DFT results

ZnBa₂Si (R3m), in the unit cell of Ba₂AuSi / r2SCAN / nearest-neighbor distance averaged over all atoms 3.044 angstrom / average distance from the Zn site to its 3 nearest neighbors 2.611 angstrom
VPd2 (Immm) / MEAM (force field) (remark: without LO-TO splitting) / ω_max(Γ) 247 1/cm
Cd₆Se₃TeS₂ (P31m) / HISS / conduction-band effective mass 0.14 m_e
Ag2ZnGeSe3S (Cm) / r2SCAN / average distance from S to its 4 nearest neighbors 2.411 angstrom / average distance from Se to its 4 nearest neighbors 2.542 angstrom
Mo2IrRh (Cmmm) / r2SCAN / volume per atom 14.6 Å³ per atom
AlZnTa₂ (Amm2) / PBEsol / bulk elastic modulus 171 GPa
NaCsSe (P-6m2) / DD-RSH-CAM / calculated minimum vertical band gap 3.385 eV
SrRhGe3 (I4mm) / SevenNet-0 (machine-learned potential) / elastic modulus C44 12.40 GPa / νH 0.417 / longitudinal sound speed in the polycrystalline material 3.815 km s⁻¹ / transverse sound velocity vt of the polycrystalline aggregate 1.437 km s⁻¹ / Debye temperature from elastic constants 176.5 K
BiCsN (C2/m) / r2SCAN+SOC / density of states within about 0.2 eV of the Fermi energy 0.547 states/eV per atom
TiTaWMo (Cmm2) / SG4 / E_form -0.05 eV per atom
AuPtBa₂ (Amm2), under an applied pressure of 3 GPa / PBEsol / lowest zone-centre optic mode frequency (negative when imaginary) 55.61 1/cm
ZrOSe (P4/nmm) / HSE06 / calculated Eg 1.32 eV